compound & symmetry & method & result \\
\hline
CaNb2S4 & Pbcm & r²SCAN shifted to the HSE06 gap & computed optical absorption onset relative to E$_g$ 0.67 eV; photon energy hν at the 10 per micron onset of direct absorption 2.03 eV; ideal PCE at 0.5 μm absorber thickness (direct transitions only) 16.1 % \\
MnCrTi$_3$P$_6$O$_{24}$ & P1, no. 1 & r²SCAN+U shifted to the HSE06 gap & computed optical absorption onset relative to E$_g$ 0.00 eV; photon energy hν at the 10 per micron onset of direct absorption 2.53 eV; absorption coefficient at 589 nm from direct transitions 7.9 per μm; ideal PCE at 0.5 μm absorber thickness (direct transitions only) 28.4 % \\